Computed values

Crystal, Symmetry, Theory, net spin moment [μB/atom]
GaAlN2, Pna21, r²SCAN, 0.0
cubic RaAgCoF6, No. 216, r²SCAN+U, 0.0
monoclinic Cs2Rb2MoO5, No. 5, r²SCAN, 0.0
rhombohedral Pd3Pb2S2, No. 166, r²SCAN, 0.0
tetragonal Mo2MnB2, No. 127, r²SCAN, 0.0
tetragonal Zr2TiTaP2, No. 115, r²SCAN, 0.0
La3Th, P4/mmm, r²SCAN, 0.0
hexagonal ZrInH, No. 187, r²SCAN, 0.0
orthorhombic K2LiP, No. 63, r²SCAN+rVV10, 0.0
orthorhombic K3Lu(BO3)2, No. 58, r²SCAN, 0.0
ZrCuSiAs-type LaMnAsO, -, r²SCAN, 0.0
AuCl, I41/amd, vdW-DF-cx, 0.0
monoclinic CrFeAs4, No. 10, r²SCAN, 0.0
tetragonal ScTi3N4, No. 139, r²SCAN, 0.0
BaRh4Sn12, Im-3, r²SCAN, 0.0
rhombohedral BaSeS3, No. 160, r²SCAN, 0.0
orthorhombic LaPtH3, No. 63, r²SCAN+rVV10, 0.0
cubic CdH, No. 225, r²SCAN, 0.0
α-MgH2, -, r²SCAN, 0.0
orthorhombic LiCa2AgP2, No. 62, r²SCAN, 0.0
tetragonal RbB5C, No. 99, r²SCAN, 0.0
monoclinic B2S3, No. 14, r²SCAN+rVV10, 0.0
Mg2TiSiO6, R3, r²SCAN, 0.0
orthorhombic CuWO2(AsO4), No. 62, r²SCAN, 0.0
SCl2, Aea2, r²SCAN+rVV10, 0.0
tetragonal BaNiTe2, No. 129, r²SCAN+rVV10, 0.1
tetragonal LaZn2Si2, No. 139, PBEsol, 0.0
cubic Li2PdTe, No. 225, r²SCAN, 0.0
triclinic CaSnF5, No. 2, r²SCAN+rVV10, 0.0
BaBeSi3O8, P3, r²SCAN, 0.0
rhombohedral SrGe2O, No. 160, r²SCAN, 0.0
SiCH2Br2, Ima2, r²SCAN+rVV10, 0.0